DFT results

r2SCAN + harmonic transition-state theory gives an N DB with two Si back bonds near the Si₃N₄/(001) Si interface (3.0 Å into the amorphous Si3N4 from interface 1, total charge 0, reaction: N-H → bare N + H on a nearby anion) (remark: one path at one site in one model; only H's modes are counted; no tunnelling; not checked against measurements) a KIE (k_H/k_D) of the forward reaction at 125 °C of 3.3, a KIE (k_H/k_D) of the forward reaction at 400 °C of 2.2, a k_H/k_D for the reverse reaction at 125 °C of 3.6 and a k_H/k_D for the reverse reaction at 400 °C of 2.3.

r2SCAN+rVV10//rev-vdW-DF2 predicts that the reaction PH2* → PH* + H* on Al-terminated NiAl(100) (remark: not checked against measurements) has a Δ_rE for separately adsorbed species of -0.94 eV.

r2SCAN ΔSCF on r2SCAN+rVV10 geometries predicts that a Ga atom (bonded to 3 C, and to N of the surface) of intact adsorbed GaMe3 on bare GaN(10-10) surface (surface concentration Γ = 1.01 nm⁻²) (remark: its lab check passed, but had no case like this; at best metastable, as a reacted form is lower) has a ΔBE(Ga 2p3/2) vs. the substrate peak of -0.67 eV, an initial-state part of BE(Ga 2p3/2) − BE(substrate Ga 2p3/2) of -0.80 eV and a relaxation contribution to the Ga 2p3/2 chemical shift with respect to the substrate peak of 0.13 eV.

HSE06 hybrid DFT gives W_Si in orthorhombic Si₂CN₄ in #41 a highest thermodynamically stable charge state of 2 e.

rev-vdW-DF2 predicts that the surface reaction HCOOH(ads) → HCO(ads) + OH(ads) on C₂H₅-covered Ru(0001) (4.9 C₂H₅ per nm²) (A = 1.02 nm²) (remark: this method missed its lab check on clean surfaces' barriers; the layer has a lower arrangement that the search missed; the search may have missed a lower arrangement of the layer) has an activation energy from the adsorbed reactant of 0.30 eV, a reverse barrier referenced to the products adsorbed separately of 0.61 eV and a transition-state energy relative to that on the clean surface, both referenced to the gas phase of 0.19 eV.

DFT (PBEsol) predicts that the band of the rock of CH2 bonded to two C (the highest in wavenumber of 5 such; one mode per cell) at the reacting site after the step O-H* + Ir(EtCp)(cod) → O-Ir(cod)* + EtCpH (cod = 1,5-cyclooctadiene) on SiO₂(101) (α-cristobalite, 4.9 single silanols/nm²) (simulation cell of 1.6 nm²) (remark: not checked against measurements; another conformer than in r2SCAN+rVV10; the product may have lower forms) has an out-of-plane IR intensity per cell of 9.2 km/mol.

r2SCAN on r2SCAN+rVV10 geometries predicts that a B atom (in BCl2; bonded to 2 Cl, and to 2 Al of the surface) of the adsorbed product of the step BCl3 → BCl2* + Cl* on clean Al(111) surface (surface concentration Γ = 0.91 nm⁻²) (remark: the product may have lower forms) has an atoms-in-molecules (AIM) charge on B in the ground state of -0.01 e, a Q_Bader of B (final state, incl. core-hole charge) of -0.80 e and an adsorbate Bader electron gain in the core-hole state (overstates charge transfer) of 1.01.

ωB97M-V/SMD//B3LYP-D4 with no outer waters gives the reaction [Bi(C₃H₄N₂)(H₂O)₇]³⁺ + C₃H₄N₂ ⇌ [Bi(C₃H₄N₂)₂(H₂O)₆]³⁺ + H₂O in aqueous solution (ligand, in any protonation state: pyrazole) (remark: this method missed its lab check; the method's mean absolute error on like measurements is 9.3 log units) a log K for binding at 25 °C of -1.1 and a standard reaction free energy ΔG° at 25 °C of 6.3 kJ/mol.

PBEsol on rescaled r2SCAN geometries gives a free-standing 0.47 nm diameter [2-1-10] nanowire of Ti in P63/mmc (3 atoms per repeat) (remark: not checked against measurements) an E − E_bulk per atom at 0 K of 2.085 eV atom⁻¹ and an effective surface energy γ_eff at 0 K (excess energy per nominal area) of 2.34 J/m².

r2SCAN meta-GGA gives an O vacancy holding one H (charge -1; with two electrons trapped on metals) in amorphous Ga-Zn oxide (Ga:Zn = 1:5) (remark: not checked against measurements; a learned potential made the glass; with the core hole its sign may differ; some sites may ionize in a larger cell; some sites aren't minima in HSE06; most sites are probably less stable than at charge +1) a 1σ scatter of initial-state O 1s core-level binding-energy shifts over 25 sites, each averaged over the O within 4 Å of the defect, with respect to the same atoms in the defect-free structure of 0.08 eV.

rev-vdW-DF2 on r2SCAN+rVV10 geometries gives one HCl molecule in amorphous-phase GeS₂ (diffusion bottleneck in a single cell, its center 2.34 Å from the closest atom of the guest-free glass, closest contact d(H–S) = 2.69 Å) (remark: not checked against measurements; a learned potential made the glass; for the intact gas, which may also react with the glass; the top is approximate, as no saddle converged) a bottleneck energy of the easiest permeation path through the glass, relative to the permeant in vacuum of 0.42 eV and an E_TS − E_min for diffusion (TS: highest point of the easiest path through the glass, min: lowest-energy site) of 0.89 eV.

harmonic transition-state theory on r2SCAN+rVV10//rev-vdW-DF2 gives the reaction Nb(CH3)3Cl2* → Nb(CH2)(CH3)2Cl2* + H* on Si-terminated NbSi2(10-12) precovered with 7.8 Cl per nm² (1.53 nm² cell) (remark: the same calculation in rev-vdW-DF2 missed its lab check on clean surfaces' barriers; the surface itself rearranges; an adsorbed state may be short-lived; the layer has a lower arrangement that the search missed; the layer rearranges into a higher form than its reference, and a lower one may exist; may be too fast, as any rise to the separated fragments isn't counted) a log10(k_f/s⁻¹) at 200 °C of -11.2, a log10(k_f/s⁻¹) at 300 °C of -7.9 and a log10(k_f/s⁻¹) at 400 °C of -5.6.